DFT results

platinum disulphide in Fd$\bar{3}$m was studied in r2SCAN meta-GGA, where its C$_{11}$ equals 86.4 GPa, its C$_{12}$ equals 46.4 GPa and its C$_{44}$ equals 40.7 GPa.
YSb$_3$Se$_6$ in P2$_1$/m was studied in r²SCAN+rVV10, where its yttrium electric field gradient (V$_{zz}$) equals 1.27 ×10²¹ V/m² and its Y quadrupolar asymmetry parameter η$_Q$ equals 0.80.
Within r²SCAN+rVV10, Sc5NaTe8 in C2/m, no. 12 is found to have a mean atomic volume of 30.9 A^3/atom.
PaIBr in C2/m was studied in r²SCAN+rVV10, where its in-plane electron mass equals 4.6 m₀, its electron DOS effective mass equals 13 m₀, its conduction-band effective DOS at 300 K equals 1.2e+21 per cm³, its E(next same-spin CB) − E(lowest CB) equals 0.01 eV, its hole effective mass equals 2.5 m₀ and its in-plane effective mass of holes equals 2.1 m₀.
Os-189 Moessbauer spectrometry of Ca$_2$PbOsO$_6$ in R3 was studied in r2SCAN meta-GGA, where its isomer shift δ at the Os site referred to the iridium-189 source equals -0.77 mm/s.
BaRuRhGe$_2$ in I$\bar{4}$m2 was studied in r2SCAN meta-GGA, where its occupation n_5p per Ba atom equals 6.0, its normalized first moment of the occupied Ba 5p projected density of states about E$_F$ equals -13.38 eV, its occupation n_4d per Ru atom equals 7.6, its normalized first moment of the occupied Ru 4d projected density of states about E$_F$ equals -2.12 eV, its occupation n_4d per Rh atom equals 8.4 and its normalized first moment of the occupied Rh 4d projected density of states about E$_F$ equals -2.66 eV.
C$_{19}$H$_{24}$Cl$_2$N$_2$O$_9$ in P1 was studied in r²SCAN+rVV10, where its mean atomic volume equals 9.3 A^3/atom.
Within r2SCAN meta-GGA, AuZn$_3$ in Pmmn is found to have an E$_f$ of -0.17 eV atom⁻¹. Measurements on AuZn3 (Pm-3n) find a formation enthalpy of -93.8 kJ/mol, or -0.243 eV/atom (298 K).